Calculated properties

SrAl4 in I4/mmm, Ba substituting for Sr, 1 in 5
functional: r²SCAN
remark: doubtful: it includes the strain energy of another functional's geometry
substitutional energy: 0.04 eV